DFT results

[HSE06 hybrid DFT] O vacancy with 2 neighboring O replaced by 2 N, near the a-SiO2/a-InGaZnO4 interface, 6.4 Å from interface 1 on the amorphous InGaZnO4 side (remark: one site in one model; the defect moves or rebonds away from this site; this method missed its lab check): Fermi-contact term A_iso for N-14, atom of highest spin density, q = +5 = 49.0 MHz